Simulation summary

compound  symmetry  method  minimum distance from Si to its nearest neighbors [Å]  maximum first-shell bond length around silicon [Å]
SnSiO4  Cc  DFT-PBE  1.624  1.642